Simulation summary

Within rev-vdW-DF2, Sr3Ga8 (space group P-1, triclinic) is found to have a density of electronic states g(E) within roughly 0.4 eV on either side of the Fermi level of 0.397 states/eV per atom.
Zr3TiN4 (space group Cmmm, orthorhombic) was studied in DFT-PBEsol, where its density of electronic states g(E) within roughly 0.4 eV on either side of the Fermi level equals 0.361 states/eV per atom.
ZrTi2Al5 (space group C2/m, monoclinic) was studied in DFT-r2SCAN, where its density of electronic states g(E) within roughly 0.4 eV on either side of the Fermi level equals 0.483 states/eV per atom.
The Ir_Nb defect in L12 NbRu3 (space group Pm-3m, cubic) (1 in 8) was studied in DFT-HSE06, where its density of electronic states g(E) within roughly 0.4 eV on either side of the Fermi level equals 0.802 states/eV per atom.
La substituting for Ca in CaRuZn (space group C2/m) (1 in 12) was studied in r2SCAN+SOC, where its density of electronic states g(E) within roughly 0.4 eV on either side of the Fermi level equals 0.609 states/eV per atom.
Within DFT-r2SCAN, Fe14GaGe (space group Cmmm) is found to have a density of electronic states g(E) within roughly 0.4 eV on either side of the Fermi level of 0.602 states/eV per atom, a spin polarization near the Fermi level of -42.56 % and a highest spin magnetic moment among all atomic sites of 2.848 μB.
Within DFT-r2SCAN, a neutral Al vacancy in La3AgAl3Ge2 (space group P31m) (27-atom cell) is found to have a density of electronic states g(E) within roughly 0.4 eV on either side of the Fermi level of 0.446 states/eV per atom.
The neutral Si_Zr defect in ZrRu2Si2 (space group I4/mmm, tetragonal) (25-atom cell) was studied in optB88-vdW, where its density of electronic states g(E) within roughly 0.4 eV on either side of the Fermi level equals 0.469 states/eV per atom.
The Ta_Fe defect (next to 4 Fe and 4 Si) in Fe3Si (space group Fm-3m, cubic) (1 in 24) was studied in DFT-HSE06, where its density of electronic states g(E) within roughly 0.4 eV on either side of the Fermi level equals 0.332 states/eV per atom, its spin polarization near the Fermi level equals -16.34 %, its cell spin magnetic moment equals 58.51 μB and its highest spin magnetic moment among all atomic sites equals 3.189 μB.
Hf2Ti4NbN7 (space group I4mm, tetragonal) was studied in DFT-PBEsol, where its density of electronic states g(E) within roughly 0.4 eV on either side of the Fermi level equals 0.409 states/eV per atom.
The neutral Al_i defect in Sc12TiAl3 (space group P4/mmm, tetragonal) (32-atom cell) was studied in DFT-r2SCAN, where its density of electronic states g(E) within roughly 0.4 eV on either side of the Fermi level equals 1.186 states/eV per atom.
Within DFT-PBEsol, the As_Si defect in Mg3Y3PtSi2 (space group P31m, trigonal) (1 in 12) is found to have a density of electronic states g(E) within roughly 0.4 eV on either side of the Fermi level of 0.386 states/eV per atom.
Within DFT-r2SCAN, Nb2CuCS2 (space group P3m1, trigonal) is found to have a density of electronic states g(E) within roughly 0.4 eV on either side of the Fermi level of 0.266 states/eV per atom.
Within rMS-RPBEl, Ti4GaSiC2 (space group P-6m2, hexagonal) is found to have a density of electronic states g(E) within roughly 0.4 eV on either side of the Fermi level of 0.361 states/eV per atom.
Within BEEF-vdW, the Sn_Nb defect in Nb3Rh (space group Pm-3n, cubic) (1 in 24) is found to have a density of electronic states g(E) within roughly 0.4 eV on either side of the Fermi level of 0.904 states/eV per atom.
The Ge_C defect (site 2 of 6) in Ta3TiV2C6 (space group P3m1, trigonal) (1 in 24) was studied in DFT-PBEsol, where its density of electronic states g(E) within roughly 0.4 eV on either side of the Fermi level equals 0.389 states/eV per atom.
Within DFT-PBEsol, a neutral Co-on-V antisite in CaCo3V4O12 (space group Im-3) (40-atom cell) is found to have a density of electronic states g(E) within roughly 0.4 eV on either side of the Fermi level of 0.798 states/eV per atom, a spin polarization near the Fermi level of -29.94 %, a cell spin magnetic moment of 13.24 μB and a highest spin magnetic moment among all atomic sites of 1.234 μB.
Co substituting for Cu in YCuBC (space group P4/nmm) (1 in 8) was studied in DFT (LDA), where its density of electronic states g(E) within roughly 0.4 eV on either side of the Fermi level equals 0.312 states/eV per atom.
The Ru_Pd defect in PdAl (space group P213, cubic) (1 in 16) was studied in OFR2, where its density of electronic states g(E) within roughly 0.4 eV on either side of the Fermi level equals 0.345 states/eV per atom.
A free-standing 2D crystal of Pd5BiSe2 was studied in r2SCAN+SOC, where its density of electronic states g(E) within roughly 0.4 eV on either side of the Fermi level equals 0.547 states/eV per atom.
The La_Sr defect (site 2 of 2) in Sr3ScTi2O9 (space group P-3m1, trigonal) (1 in 6) was studied in DFT-PBEsol, where its density of electronic states g(E) within roughly 0.4 eV on either side of the Fermi level equals 0.353 states/eV per atom.
The Ge_Ga defect in In3GaP2Sb2 (space group R3m, rhombohedral) (1 in 4) was studied in DFT-r2SCAN, where its density of electronic states g(E) within roughly 0.4 eV on either side of the Fermi level equals 0.124 states/eV per atom.
La16Sb4Se11S (space group Fmm2) was studied in optPBE-vdW, where its density of electronic states g(E) within roughly 0.4 eV on either side of the Fermi level equals 0.640 states/eV per atom.
The Pb_Ti defect in TiSi2 (space group P3212, trigonal) (1 in 9) was studied in HSE03+SOC, where its density of electronic states g(E) within roughly 0.4 eV on either side of the Fermi level equals 0.321 states/eV per atom.
Within HISS, TiCuAl6 (space group Cmmm, orthorhombic) is found to have a density of electronic states g(E) within roughly 0.4 eV on either side of the Fermi level of 0.229 states/eV per atom.
I substituting for Se in Y5SnSe4 (space group I4/m) (1 in 12) was studied in DFT-PBEsol, where its density of electronic states g(E) within roughly 0.4 eV on either side of the Fermi level equals 0.427 states/eV per atom.
The Ru_Ni defect in CsCl-type NiAl (1 in 16) was studied in DFT-PBEsol, where its density of electronic states g(E) within roughly 0.4 eV on either side of the Fermi level equals 0.447 states/eV per atom.
TaMnB4 (space group P6/mmm, hexagonal) was studied in DFT (LDA), where its density of electronic states g(E) within roughly 0.4 eV on either side of the Fermi level equals 0.325 states/eV per atom and its highest spin magnetic moment among all atomic sites equals 1.828 μB.
The neutral V_Au defect in Au3Ag (space group P63/mmc, hexagonal) (24-atom cell) was studied in TM, where its density of electronic states g(E) within roughly 0.4 eV on either side of the Fermi level equals 0.266 states/eV per atom.
The Ag_Ni defect in VNi (space group P4/nmm, tetragonal) (1 in 16) was studied in r2SCAN+rVV10, where its density of electronic states g(E) within roughly 0.4 eV on either side of the Fermi level equals 0.898 states/eV per atom.
Within DFT-HSE06, Eu2Zn4Si3Ge (space group Amm2) is found to have a density of electronic states g(E) within roughly 0.4 eV on either side of the Fermi level of 0.206 states/eV per atom, a spin polarization near the Fermi level of 21.07 % and a highest spin magnetic moment among all atomic sites of 6.946 μB.
Within DFT-HSE06, Ni2PdSn4 (space group C2/m) is found to have a density of electronic states g(E) within roughly 0.4 eV on either side of the Fermi level of 0.280 states/eV per atom.